Computed values

Calculations on CeMg3Pt2 [Pmc21] with r²SCAN yield a ρ_calc of 8.10 g/cm3, a signed distance to the hull of all other phases (positive above) of 18 meV/atom, a cohesion energy of 4.23 eV/atom and a DOS(E_F) of 0.76 per eV per atom.
Calculations on SnSiO3 [P2/c] with r2SCAN+rVV10 yield a bulk modulus of 49 GPa.
Calculations on the boron interstitial (B_{i}) in Mn3C2 [R-3c] with r²SCAN yield a B binding energy (one added atom) of -0.65 eV, a change in cell volume induced by one extra boron atom of 2.4 Å³ and a difference in total cell magnetic moment (with minus without one interstitial B atom) of -2.02 μB.
With the study of doping limits (r2SCAN, against HSE06's band edges), we obtain for Ag2S2O7 [P-1] an n-type doping limit below the conduction band minimum of 2.20 eV.
With r²SCAN, we obtain for TiTa6W5 [Immm] an average volume per atom of 17 Å^3/atom.
With HSE06+D3, we obtain for LiCuGa2S4 [I-4] a formation enthalpy of -1.0 eV/atom.
Experiment gives NbAl3 (DO22, I4/mmm) a density of 4.5 g/cm³ (approximate). With r²SCAN, we obtain for D022 NbAl3 [I4/mmm] a ρ_calc of 4.58 g/cm3, a signed distance to the hull of all other phases (positive above) of -79 meV/atom, a cohesion energy of 4.78 eV/atom and a DOS(E_F) of 0.13 per eV per atom.
Calculations on the (100) surface of olivine-type Ca2GeO4 with r²SCAN yield an ionization energy of 4.8 eV.
Calculations on In2Ge2O7 [Fd-3m] (gap: HSE06, wavelength: 589, thickness: 500) with r²SCAN yield a calculated Kane energy parameter of the lowest vertical band-to-band transition of 0.00 eV.
Calculations on CuAl7 [Fm-3m] with r²SCAN yield a mean formation energy of a set of vacancies of 0.72 eV.
Calculations on Ti3O [P312] with r²SCAN yield a rigidity modulus of 75 GPa and an E of 196 GPa.
With r²SCAN, we obtain for alpha-AgGaO2 a ΔG_OH* of 1.52 eV, a η_OER of 1.03 V, a reaction free energy of the OH* → O* step of 2.26 eV and an absolute deviation of ΔG_O − ΔG_OH from 1.6 eV of 0.66 eV.
Calculations on Mn on Mg's site in MgNb2O6 [Pbcn] with the study of a defect (r2SCAN, against HSE06's band edges) yield an E_f(defect) at E_F = (E_V + E_C)/2 for the most favorable chemical potentials of -0.32 eV.
With r²SCAN, we obtain for V7Mo [R-3m] a magnetic moment of 0.0 Bohr magnetons per atom.
Calculations on ZrNb3N6 [P21/m] with r²SCAN yield a magnetic moment of 0.0 Bohr magnetons per atom.
With r²SCAN, we obtain for the (001) surface of La3Pt4In7 [C2/m] a surface energy per unit area of 0.9 J/m^2.
With GGA-PBEsol, we obtain for Ba3CuGa2 [C2/c] a formation enthalpy of -0.3 eV/atom.
Calculations on Li2GeTe3 [Cmc21] with r2SCAN+rVV10 yield an average volume per atom of 30 Å^3/atom.
Calculations on the (213) surface of Fe2Co [I4/mmm] with r²SCAN yield a surface energy per unit area of 2.9 J/m^2.
Calculations on HfZnAl [Cmmm] with r²SCAN yield an rms electron velocity at the Fermi level of 5.47 10⁵ m/s, an a-axis plasma frequency of 3.29 eV, a b-axis plasma energy ħω_p of 5.01 eV and a plasma energy along the c direction of 3.83 eV.
With HSE, we obtain for Zn4Fe4Rh3RuO16 [C2/m] a formation enthalpy of -1.4 eV/atom.
Calculations on Hg4MnTe4S [I-4] with r2SCAN+rVV10 yield a magnetic moment of 0.0 Bohr magnetons per atom.
Calculations on the (010) surface of CaMgAl [Imma] with r²SCAN yield a work function φ of 3.9 eV.
With HSE, we obtain for Cu2ZnSiSeS3 [Pc] a calculated minimum direct band gap of 2.75 eV and a calculated band-gap energy (incl. SOC) of 2.74 eV.
With HSE, we obtain for NdTaO4 [C2/c] a formation enthalpy of -3.3 eV/atom.
Calculations on the (211) surface of TiPtZn2 [Fm-3m] with DFT-LDA yield a work function φ of 4.6 eV.
Calculations on Er4Pd3Cu [Pmm2] with r²SCAN yield a ρ_calc of 10.31 g/cm3, a signed distance to the hull of all other phases (positive above) of -1 meV/atom and a DOS(E_F) of 0.59 per eV per atom.
As measured, GeSb2Te4 (phase not stated) has a formation enthalpy of -92 kJ/mol. Calculations on GeSb2Te4 [R3m] with r2SCAN+rVV10 yield a formation enthalpy of -0.1 eV/atom.
Calculations on the (101) surface of CaAg16Mg7Ge8O32 [I-4] with r²SCAN yield a surface energy per unit area of 0.8 J/m^2.
With r²SCAN, we obtain for the (10-1) surface of Ta2N3 [P21/m] (remark: perhaps lowered by a distortion) a surface energy per unit area of 1.9 J/m^2.
Calculations on the (10-15) surface of Mo2TeSe3 [P3m1] with r2SCAN+D4 (remark: may be polar) yield a surface energy per unit area of 0.9 J/m^2.
Calculations on the (10-1) surface of PdTe5 [P2/m] with r²SCAN yield a work function φ of 4.7 eV.